Calculations on rhombohedral Zn<sub>2</sub>HgMg<sub>2</sub>Te<sub>5</sub> in No. 160 with HSE06 yield a lowest q = 0 optical phonon frequency ν<sub>opt</sub> (minus sign if imaginary) of 19.66 1/cm.